DFT results

Task: estimate the PBE+D3(BJ) result for MoTaS₄ (P-6m2, No. 187) (under biaxial strain of -1% in the (0001) plane).
Answer: εzz (z normal to the (0001) plane) 0.269 %

Task: estimate the DFT-PBE result for SnTa₃S₆ (P6₃/mcm, No. 193) (under biaxial strain of -1% in the (0001) plane).
Answer: εzz (z normal to the (0001) plane) 0.476 %

Q: What does DFT-PBE give for ordered ZnSn₀.₅Ge₀.₅O₃ (R3, No. 146) (under biaxial strain of -3% in the (0001) plane)?
A: The εzz (z normal to the (0001) plane) is 2.641 %.

Task: estimate the DFT-PBE result for NbSiC₂ (P3m1, No. 156) (under biaxial strain of -1.6% in the (0001) plane).
Answer: εzz (z normal to the (0001) plane) 1.045 %